First-principles data

| Compound | Space group | Case | Functional | Mean outward shift of the defect site's first shell of neighbours [Å] | Largest shift of a host atom [Å] |
|---|---|---|---|---|---|
| rhombohedral ordered AlP₀.₇₅As₀.₂₅ | R3m, No. 160 | neutral point defect V_{As}, supercell of 32 atoms | GGA-PBE | -0.166 | 0.170 |